Computed values

Q: What does PBEsol on HSE06 geometries give for an O vacancy with 2 La in place of 2 Hf beside it (charge 0; 1.6 Å into the amorphous HfO2 from the interface; nearest its centre are La at 1.7 Å, La at 1.7 Å and O at 2.0 Å) in a stack of a-HfO₂-coated a-In₂O₃ (remark: atoms' shifts narrowly missed their lab check; one small model of the interface; includes a wider rearrangement of the stack)?
A: The initial-state Hf 4f binding-energy shift caused by the defect (one atom 3.1 Å from the defect's centre) is -0.32 eV, the initial-state In 3d binding-energy shift caused by the defect (one atom 3.3 Å from the defect's centre) is 0.29 eV, the initial-state O 1s binding-energy shift caused by the defect (mean over 2 atoms 3.4 Å from the defect's centre) is -0.01 eV, the initial-state O 1s binding-energy shift caused by the defect (one atom 3.6 Å from the defect's centre) is 0.05 eV, the initial-state O 1s binding-energy shift caused by the defect (one atom 3.7 Å from the defect's centre) is 0.18 eV and the initial-state O 1s binding-energy shift caused by the defect (one atom 3.8 Å from the defect's centre, the lower in value of 2 sorts there) is -0.27 eV.

Task: estimate the PBEsol on HSE06+D3(BJ) geometries result for an O vacancy (charge 0; 5.2 Å into the amorphous HfO2 from the interface; nearest its centre are Hf at 2.0 Å, Hf at 2.1 Å and Hf at 2.2 Å) in a stack of 1L WS₂ covered by amorphous HfO₂ (remark: atoms' shifts narrowly missed their lab check; one small model of the interface).
Answer: initial-state Hf 4f binding-energy shift caused by the defect (one atom 2.0 Å from the defect's centre) -0.24 eV, initial-state Hf 4f binding-energy shift caused by the defect (one atom 2.1 Å from the defect's centre) -0.24 eV, initial-state Hf 4f binding-energy shift caused by the defect (one atom 2.2 Å from the defect's centre) -0.12 eV, initial-state Hf 4f binding-energy shift caused by the defect (one atom 2.3 Å from the defect's centre) -0.21 eV, initial-state O 1s binding-energy shift caused by the defect (one atom 2.3 Å from the defect's centre) 0.16 eV and initial-state O 1s binding-energy shift caused by the defect (mean over 2 atoms 2.5 Å from the defect's centre) 0.14 eV

Task: estimate the PBEsol on HSE06 geometries result for an O vacancy (charge -1; spin moment 1 μB; 0.8 Å into the monoclinic HfO2 from the interface; nearest its centre are Hf at 1.7 Å, Hf at 1.8 Å and O at 2.5 Å) in a stack of monoclinic HfO2(001) on amorphous SiO2 (remark: atoms' shifts narrowly missed their lab check; one small model of the interface).
Answer: initial-state Hf 4f binding-energy shift caused by the defect (one atom 1.7 Å from the defect's centre) -0.44 eV, initial-state Hf 4f binding-energy shift caused by the defect (one atom 1.8 Å from the defect's centre) -0.46 eV, initial-state O 1s binding-energy shift caused by the defect (one atom 2.5 Å from the defect's centre) -0.01 eV, initial-state O 1s binding-energy shift caused by the defect (one atom 2.8 Å from the defect's centre) -0.09 eV, initial-state O 1s binding-energy shift caused by the defect (one atom 2.9 Å from the defect's centre, the lower in value of 2 sorts there) -0.39 eV and initial-state O 1s binding-energy shift caused by the defect (one atom 2.9 Å from the defect's centre, the higher in value of 2 sorts there) -0.26 eV